Simulation summary

[r²SCAN] atom of indium inserted among 2 Ti and 8 Ge neighbours in a void of the amorphous Ti₀.₅₀Ge₀.₅₀ contact film on Ge (sample no. 2, site no. 3): excess volume introduced by the dopant = 29.9 Å3, residual energy following removal of the dopant impurity = 0.00055 eV, magnitude of the residual volume change after removing the dopant = 0.0040 Å3
[r²SCAN] C for Ge in plane 4 (site 3, with 2 Ge and 2 Si as neighbours) at a contact of amorphous Ti0.50(Si,Ge)0.50 on Si0.5Ge0.5, sample 1: excess volume introduced by the dopant = -16.5 Å3, residual energy following removal of the dopant impurity = 0.0016 eV, magnitude of the residual volume change after removing the dopant = 0.013 Å3